DFT results

optB88-vdW on rev-vdW-DF2 geometries run on bare Cu(110), ordered monolayer of the phosphonic acid C18H39O3P (R-PO(OH)2 → RPO3H* + ½ H2, R = octadecyl), 3.72 molecules per nm², 1 per cell (remark: this kind of calculation missed its lab check; such changes were mostly too negative; noisy by about 0.05 eV; a thicker slab binds a little more weakly) finished: overlayer-induced change in work function ΔW = -0.66 eV
HSE06//r2SCAN+rVV10 run on O-covered InP(110) at a coverage of 24.5 O atoms/nm², starting from the clean surface, reaction O(g) → O(surface), periodic surface cell, 1.47 nm² in area (remark: r2SCAN+rVV10 missed its lab check on metals; a rebuilt layer, which a real surface needn't reach) finished: mean energy of reaction for building up this coverage from zero = -5.60 eV
HSE06 on r2SCAN geometries run on an extra Ag atom in amorphous Zr2Al2O7, mean over cells' lowest sites (remark: not checked against measurements; a learned potential made the glass; charge or spin leaves the guest in some cells) finished: transition level ε(-/+) measured from the VBM = 4.20 eV
r2SCAN+rVV10//rev-vdW-DF2 run on SiF3 adsorbed on the Si-terminated Mo3Si(110) surface pre-covered by 14.8 F nm⁻², slab area 1.35 × 10⁻¹⁴ cm² per cell (remark: the same calculation in rev-vdW-DF2 missed its lab check on clean surfaces; the surface itself rearranges; the layer rearranges into a higher form than its reference, and a lower one may exist; the layer has a lower arrangement that the search missed; may include a further rebuilding of the surface) finished: formation energy referenced to gas-phase HF, SiH4 and H2 = -4.17 eV, adsorption energy penalty vs. the clean surface (positive = weaker binding) = 0.66 eV
DFT (PBEsol) run on Mn-for-Al substitution at the Σ7 (321)[-111] STGB of CsCl-type NiAl, area per solute atom of 0.92 nm² (remark: not checked against measurements) finished: ΔW_sep per solute atom (Rice-Wang), solute at the most stable site of either fracture surface, negative for embrittlement = 0.34 eV
r2SCAN+rVV10 run on O dangling bond (backed by three Hf) with added H near the interface of amorphous HfO2 on monolayer WS2, a-HfO2 side of interface 1, d = 1.9 Å (remark: one site in one model; shallow levels aren't counted; a lower structure may be missing) finished: q (stable for all E_F in the 1L-WS2 gap) = 0.00 e
HSE06 on r2SCAN geometries run on amorphous Ga-Zn-O with Ga:Zn = 1:2, Ga atom (bonded to 4 O; 3.72 Å from the defect) at an O vacancy holding two H (charge +2; as one H on metal and a hydroxyl; the missing O was bonded to 2 Ga and 1 Zn; nearest metals Ga at 1.9 Å, Ga at 1.9 Å, Ga at 2.9 Å, Zn at 3.0 Å and Zn at 3.3 Å) (remark: such values missed their lab check; a learned potential made the glass) finished: ⁷¹Ga quadrupole coupling C_Q (eQV_zz/h) = 16.9 MHz
LAK on r2SCAN geometries run on amorphous In-Ga-Zn-O (In:Ga:Zn = 2:1:2), Zn atom (neighbours O at 1.98, 1.99, 2.06 and 2.08 Å; nearest metal Zn at 2.82 Å; 4.18 Å from the defect) at an O vacancy with one H 3.8 Å away (charge 0; as H on metal; the missing O was bonded to 2 In and 1 Zn; the metals nearest to the vacant site are Zn at 1.6 Å, Ga at 1.8 Å, Zn at 2.2 Å, Zn at 3.1 Å and In at 3.1 Å) (remark: a learned potential made the glass; this form is never the stable one in HSE06) finished: N_s↑ − N_s↓ in the atom's PAW sphere = 0.005 electrons, spin-up minus spin-down p occupancy of the atom's PAW sphere = 0.003 electrons, spin-up minus spin-down d occupation in the atom's PAW sphere = 0.001 electrons